Simulation summary

| formula | symmetry | system | theory | remark | result |
|---|---|---|---|---|---|
| TaNiSi (tantalum nickel silicide) | F-43m | (110) slab, d_slab = 9.9 Å | WC | - | density of states within about 0.2 eV of the Fermi level 0.375 states/eV per atom |
| V2CP MAX phase | P63/mmc | - | WC | - | density of states within about 0.2 eV of the Fermi level 0.432 states/eV per atom |
| PtSn2 intermetallic | - | film with its surfaces parallel to the (111) planes, thickness t ≈ 11 Å | GGA-PBEsol | - | density of states within about 0.2 eV of the Fermi level 0.410 states/eV per atom |
| WGeSi | Cmcm | (100) slab, d_slab = 6.9 Å | LDA | doubtful | density of states within about 0.2 eV of the Fermi level 0.645 states/eV per atom |
| YPdGe (yttrium palladium germanide) | F-43m | (110) slab, d_slab = 6.8 Å | GGA-PBEsol | - | density of states within about 0.2 eV of the Fermi level 0.699 states/eV per atom |
| TiPdGe (titanium palladium germanide) | P-62m | (10-10) slab, d_slab = 3.8 Å | GGA-PBE | - | density of states within about 0.2 eV of the Fermi level 1.308 states/eV per atom |
| InVSe4 (indium vanadium selenide) | Pmn21 | atomically thin sheet, thickness 1 layer | PBE+D3(BJ) | - | density of states within about 0.2 eV of the Fermi level 0.402 states/eV per atom |
| FeOCl | Pmmn | atomically thin sheet, thickness 1 layer | optB88-vdW | not the ground state | density of states within about 0.2 eV of the Fermi level 0.932 states/eV per atom; spin polarisation near the Fermi level -39.00 %; largest spin moment on one atom 3.559 μB |
| TiMo3N2 | Imm2 | (010) surface, 6.3 Å film | GGA-PBEsol | - | density of states within about 0.2 eV of the Fermi level 0.662 states/eV per atom |
| ScTaGaAl intermetallic | Pmm2 | (110) slab, d_slab = 9.4 Å | GGA-PBEsol | - | density of states within about 0.2 eV of the Fermi level 0.778 states/eV per atom |
| ZrTi2 | P6/mmm | - | GGA-PBEsol | - | density of states within about 0.2 eV of the Fermi level 1.087 states/eV per atom; mean Fermi velocity 2.537 10⁵ m/s |
| ordered W0.5Mo0.5 | Cmmm | (010) slab, d_slab = 9.0 Å | GGA-PBE | doubtful | density of states within about 0.2 eV of the Fermi level 0.948 states/eV per atom |